First-principles data

the magnesium lanthanum yttrium oxide MgLaYO4 (space group I4mm, #107) was studied in DFT (PBEsol), where its mean electron mass equals 0.53 m_e.
Within HSE06@PBE, the lanthanum yttrium aluminum oxide LaYAl2O6 (space group R32, #155) (under +1.8% shear between [1-100] and [0001]) is found to have a calculated smallest direct gap of 6.042 eV.
Within DFT (PBE), CsPbCl2Br perovskite (space group P4/mmm, #123) is found to have an energy of formation of -1.5 eV/atom.
Within SevenNet-l3i5 (machine-learned potential), Pb4S3Se (space group Pmmm, #47) is found to have a volume of 28 Å³/atom.